crystal	space group	functional	reflectivity (450 nm) [%]	reflectivity (550 nm) [%]	reflectivity (633 nm) [%]	reflectivity (650 nm) [%]
Ba6GaBr5	C2/m	r2SCAN+rVV10	15	28	33	33
PdPtCuGe	F-43m	r2SCAN	35	48	59	60